{"formula": "ZrFe6Ga6", "sg": "Immm", "xc": "r2SCAN", "Zr-4d N(EF) per eV per Zr atom": 0.61, "Fe-3d N(EF) per eV per Fe atom": 0.43, "Ga-4s N(EF) per eV per Ga atom": 0.030, "Ga-4p N(EF) per eV per Ga atom": 0.20}